When the hydrogen–tellurium complex (H_{i}–Te_{As}) in cubic AlAs (charge 0) is calculated with DFT-r2SCAN (remark: such values missed their lab check, which had only other elements; one k-point can split like atoms by about 0.3 eV), the Al 2p initial-state CLS (binding-energy scale, perfect-crystal reference) of one atom at a distance of 0.7 Å from the defect centre is -0.38 eV, the initial-state Al 2p core-level shift (CLS) in binding energy vs. pristine bulk, mean over 3 atoms 3.9 Å from the defect centre is -0.09 eV and the initial-state Al 2p core-level shift (CLS) in binding energy vs. pristine bulk, mean over 3 atoms 4.2 Å from the defect centre is 0.23 eV. We ran DFT-r2SCAN on the vacancy–zirconium complex (V_{Al}–Zr_{Al}) in wurtzite AlN (P6_3mc) (charge -2) (remark: such values missed their lab check, which had only other elements) and found that its initial-state Al 2p core-level shift (CLS) in binding energy vs. pristine bulk, mean over 2 atoms 2.7 Å from the defect centre is -1.02 eV, its initial-state Al 2p core-level binding energy shift relative to the pristine crystal, averaged over 2 atoms at 3.4 Å from the defect center (lower value of 2 inequivalent site types at that distance) is -1.34 eV, its Al 2p BE(defective) − BE(pristine), initial state only, single atom, higher-valued of 2 kinds of site at 3.4 Å from the defect centre is -0.60 eV, its initial-state Al 2p core-level shift (CLS) in binding energy vs. pristine bulk, mean over 2 atoms 4.0 Å from the defect centre is -1.38 eV, its Al 2p initial-state CLS (binding-energy scale, perfect-crystal reference) of one atom at a distance of 4.1 Å from the defect centre is -1.33 eV and its Al 2p initial-state CLS (binding-energy scale, perfect-crystal reference) of one atom at a distance of 4.2 Å from the defect centre is -1.32 eV.